Simulation summary

Task: estimate the r2SCAN meta-GGA result for Pt$_{5}$RhNb$_{6}$ (Immm, No. 71).
Answer: electrons per atom (filled shells, Nb 4d) 4.2, band centre from the Fermi level (filled shells, Nb 4d) -2.54 eV, electrons per atom (filled shells, Rh 4d) 8.2, band centre from the Fermi level (filled shells, Rh 4d) -3.03 eV, electrons per atom (filled shells, Pt 5d) 8.8 and band centre from the Fermi level (filled shells, Pt 5d) -4.20 eV

Q: What does r2SCAN+U give for MgCrSF5 (P1)?
A: The electrons per atom (filled shells, Cr 3d) is 3.8, the band centre from the valence band top (filled shells, Cr 3d) is -3.61 eV, the electrons per atom (filled shells, S 3p) is 3.9, the band centre from the valence band top (filled shells, S 3p) is -2.55 eV, the electrons per atom (filled shells, F 2p) is 5.7 and the band centre from the valence band top (filled shells, F 2p) is -4.99 eV.

Q: What does r2SCAN meta-GGA give for Ag$_{3}$LaCa (Cmcm, No. 63)?
A: The electrons per atom (filled shells, La 5d) is 2.2, the band centre from the Fermi level (filled shells, La 5d) is -2.04 eV, the electrons per atom (filled shells, La 4f) is 0.1, the band centre from the Fermi level (filled shells, La 4f) is -1.79 eV, the electrons per atom (filled shells, Ag 4d) is 9.8 and the band centre from the Fermi level (filled shells, Ag 4d) is -5.10 eV.

Task: estimate the r2SCAN meta-GGA result for WTa$_{14}$Ti (Cmmm, No. 65).
Answer: electrons per atom (filled shells, Ti 3d) 2.8, band centre from the Fermi level (filled shells, Ti 3d) -1.33 eV, electrons per atom (filled shells, Ta 5d) 4.0, band centre from the Fermi level (filled shells, Ta 5d) -1.76 eV, electrons per atom (filled shells, W 5d) 5.1 and band centre from the Fermi level (filled shells, W 5d) -1.93 eV

Q: What does r2SCAN+rVV10 give for AlYBaTe$_{4}$ (P2$_{1}$/m, No. 11)?
A: The electrons per atom (filled shells, Te 5p) is 4.8 and the band centre from the valence band top (filled shells, Te 5p) is -2.26 eV.

Q: What does r2SCAN+U give for Rb₄LiPu₃O₁₂ (I4/m)?
A: The electrons per atom (filled shells, O 2p) is 4.6 and the band centre from the valence band top (filled shells, O 2p) is -2.46 eV.

Q: What does r2SCAN+rVV10 give for TlReOBr₄ (C2/m)?
A: The electrons per atom (filled shells, Tl 6s) is 1.9, the band centre from the Fermi level (filled shells, Tl 6s) is -4.42 eV, the electrons per atom (filled shells, Tl 6p) is 0.7, the band centre from the Fermi level (filled shells, Tl 6p) is -3.47 eV, the electrons per atom (filled shells, Re 5d) is 4.8 and the band centre from the Fermi level (filled shells, Re 5d) is -4.32 eV.

Task: estimate the r2SCAN+U result for LTT NiLa$_{2}$O$_{4}$.
Answer: electrons per atom (filled shells, O 2p) 4.9 and band centre from the valence band top (filled shells, O 2p) -2.73 eV